At the RPBE on rescaled r²SCAN geometries level, cleavage on the (110) plane of Pb (Fm-3m) (cut between atomic planes 1.77 Å apart) (remark: not checked against measurements) shows a work of cleavage into two relaxed (1×1) surfaces of 0.473 J/m², a rigid decohesion energy (sum over both surfaces, no relaxation) of 0.623 J/m² and a critical stress σc for rigid cleavage, estimated at the r²SCAN peak-stress opening of 3.53 GPa.
At the r²SCAN+rVV10 on r²SCAN geometries level, decohesion at a (0001) layer of zirconium atoms substituting for ruthenium in Ru (ruthenium) (P6₃/mmc) (3.95 Zr per nm² or 1 per 4 primitive cells of the plane, neutral cell, cut between atomic planes 2.13 Å apart) (remark: not checked against measurements) shows a Griffith work of fracture after relaxation (both fracture surfaces together) of 5.88 J/m².
According to RPBE on rescaled r²SCAN geometries, cleavage fracture on (001) planes in Cu3 Sn1 (Pmmn) (D0a structure, axes b < c < a, cut between atomic planes 1.51 Å apart, with Sn outermost on both sides) (remark: not checked against measurements) has a work of cleavage into two relaxed (1×1) surfaces of 1.175 J/m², a rigid decohesion energy (sum over both surfaces, no relaxation) of 1.245 J/m² and a critical stress σc for rigid cleavage, estimated at the r²SCAN peak-stress opening of 9.33 GPa.
According to PBEsol on rescaled r²SCAN geometries, cleavage fracture on (001) planes in BaTiO₃ (barium titanate) (P4mm) (tetragonal perovskite structure, cut between atomic planes 1.97 Å apart, with O outermost on one side and Ba on the other) (remark: not checked against measurements; may be of another magnetic state; in r2SCAN the structure is unstable, or nearly so, even before it's strained; may depend on the slab's thickness) has a work of cleavage into two relaxed (1×1) surfaces of 2.48 J/m² and a rigid decohesion energy (sum over both surfaces, no relaxation) of 2.94 J/m².
According to RPBE on rescaled r²SCAN geometries, decohesion at a (100) layer of tantalum atoms substituting for copper in Cu (copper) (Fm3̄m) (3.92 Ta per nm² or 1 per 4 primitive cells of the plane, neutral cell, cut between atomic planes 1.79 Å apart) (remark: not checked against measurements) has a Griffith work of fracture after relaxation (both fracture surfaces together) of 2.94 J/m².